Computed values

Calculations on CaTlO6Br [P312] with hybrid DFT (HSE06) yield a calculated band gap of 2.44 eV.